Calculated properties

formula	symmetry	system	functional	remark	longitudinal wave speed cL in a polycrystal [km s⁻¹]	isotropic aggregate VS [km s⁻¹]	elastic Debye temperature θD [K]	experiment
Li-Co-Ga compound LiCoGa2	Fm-3m, no. 225	-	SevenNet-0 (machine-learned potential)	-	4.398	1.645	238.1	-
KPb2	Fd-3m	-	SevenNet-0 (machine-learned potential)	-	2.201	1.130	113.0	-
alabandite (manganese monosulfide)	-	-	MACE-MPA-0 (machine-learned potential)	not the ground state	4.759	2.767	357.2	Debye temperature = 318 K (diffraction, neutral-atom scattering factors, X-ray Debye-Waller factors)
molybdic oxide	Pm-3m, no. 221	on the lattice of OsO3	LDA	-	9.949	5.216	744.6	unstrained MoO3 (Pnma): Debye temperature = 340 K (calorimetric, specific heat)
Pt-Li compound Pt7Li	Fm-3m, no. 225	on the lattice of Pt7Cu	PET-OMat-S (machine-learned potential)	-	3.965	1.909	258.1	-
ordered Mg0.75Zn0.25Se	Pm-3m, no. 221	-	PET-OMat-S (machine-learned potential)	-	4.902	2.916	350.7	-
Mn6FePd	Pm-3	-	PET-OMat-S (machine-learned potential)	not the ground state	5.031	2.660	390.8	-
NbNiSi	F-43m	-	PET-OMat-S (machine-learned potential)	-	6.282	2.971	401.6	-
antiperovskite PbCa3O	-	-	MACE-MPA-0 (machine-learned potential)	-	4.706	2.882	330.1	-
carbon	R-3, no. 148	-	PBEsol	-	17.11	11.79	2157	C (cubic, Fd-3m): transverse speed of sound = 12.304 km/s (0 K); C (diamond, 3-layer polytype, Fd-3m): Debye temperature = 1860 K (calorimetric, fitted where Cm = half of 3R); C (diamond, Fd-3m): longitudinal speed of sound = 18.1 km/s (298 K)
lutetium iron phosphide (LuFe4P12)	Im-3, no. 204	-	PET-OMat-S (machine-learned potential)	-	7.495	4.617	632.8	-
Cs2NaCoF6	Fm-3m	-	PET-OMat-S (machine-learned potential)	-	3.560	1.888	244.9	-